DFT results

At the r2SCAN+rVV10 on rev-vdW-DF2 geometries level, an ordered monolayer of the sulfonic acid C10H5F17O3S (R-SO3H → RSO3* + H*, R = 1H,1H,2H,2H-perfluorodecyl, H* on a surface anion) on bare Cu2O(111) (1.61 molecules per nm², 1 per cell) (remark: not checked against measurements; a non-stoichiometric surface may be more stable; includes a rearrangement of the surface) shows a reaction energy per molecule (from the uncoated surface and the gas, negative if favourable) of -2.96 eV.
According to r2SCAN+rVV10 on rev-vdW-DF2 geometries, an ordered monolayer of the phosphonic acid C18H39O3P (R-PO(OH)2 → RPO3H* + ½ H2, R = octadecyl) on bare Cu(111) (3.64 molecules per nm², 1 per cell) (remark: not checked against measurements) has a reaction energy per molecule (from the uncoated surface and the gas, negative if favourable) of -3.09 eV and a work function of the uncoated surface of 4.95 eV.
According to optB88-vdW on rev-vdW-DF2 geometries, an ordered monolayer of the carboxylic acid C5H10O2 (R-COOH → RCOO* + ½ H2, R = butyl) on adsorbate-free Mo(110) surface (grafting density 4.09 molecules/nm², 2 per simulation cell) (remark: not checked against measurements; a carboxylate has bent over, and binds through its carbon too) has a reaction energy per molecule (from the uncoated surface and the gas, negative if favourable) of -2.72 eV.
At the rev-vdW-DF2 level, an ordered monolayer of the alcohol C18H38O (R-OH → RO* + ½ H2, R = octadecyl) on adsorbate-free W(110) surface (grafting density 3.54 molecules/nm², 1 per simulation cell) (remark: not checked against measurements) shows a reaction energy per molecule (from the uncoated surface and the gas, negative if favourable) of -3.08 eV, a reaction energy per area (from the uncoated surface and the gas, negative if favourable) of -10.9 eV/nm² and a work function of the uncoated surface of 5.07 eV.